Calculated properties

Within HSE06 with spin–orbit coupling, Zr2TiNi2Pd2As4 (Pm) is found to have a undoped conductivity over relaxation time (third, 300 K) of 9.4 ×10¹⁸ per Ω m s, a undoped conductivity over relaxation time (third, 600 K) of 11 ×10¹⁸ per Ω m s and a undoped conductivity over relaxation time (third, 900 K) of 13 ×10¹⁸ per Ω m s.

Within PBEsol+U, Ba<sub>3</sub>Fe<sub>2</sub>PtO<sub>9</sub> (P6<sub>3</sub>mc) is found to have a strongest infrared line of 510 cm-1, a strongest infrared line's intensity of 3054 km/mol, a total infrared intensity of 15245 km/mol and a highest polar longitudinal frequency of 693 cm-1.

Ba<sub>2</sub>LaMoO<sub>6</sub> (P2<sub>1</sub>/c) was studied in r2SCAN+U, where its vibrational free energy (50 K) equals 48 meV/atom, its vibrational free energy (100 K) equals 44 meV/atom, its vibrational free energy (200 K) equals 29 meV/atom, its vibrational free energy (298 K) equals 4 meV/atom, its vibrational free energy (600 K) equals -111 meV/atom and its vibrational free energy (1000 K) equals -320 meV/atom.

Hole-type charge carriers in γ-gallium monoselenide (R3m) was studied in r2SCAN with spin–orbit coupling, where its Seebeck coefficient at 900 K (doping 1e+18 per cm³) equals 579 μV/K, its Seebeck coefficient at 900 K (doping 1e+19 per cm³) equals 382 μV/K, its Seebeck coefficient at 900 K (doping 1e+20 per cm³) equals 194 μV/K and its Seebeck coefficient at 900 K (doping 1e+21 per cm³) equals 60 μV/K.